Calculated properties

Compound & Case & Theory & Remark & Surface energy γ (mean of both faces, relative to the crystal and free HF and H2O at 0 K) [J/m2] & E$_{form}$ referenced to monoclinic P21/c bulk and free molecular HF and H$_2$O at 0 K [meV per cation] & Bulk energy difference ΔE, parent phase minus monoclinic (P21/c) phase [meV per cation] & Vacuum level offset ΔE$_{vac}$ (positive polar face minus negative polar face) [eV] \\
\hline
freestanding HfO$_2$ membrane with (001) faces and 6 cation layers, derived from the polar oIII polymorph (Pca2_1) & polar axis c, with 1 × (F⁻ added on the positive face and O replaced by F on the negative face) per 26 Å² cell & LDA on r²SCAN+rVV10 geometries & not checked against measurements & 1.25 & 388.6 & 48.6 & -0.94 \\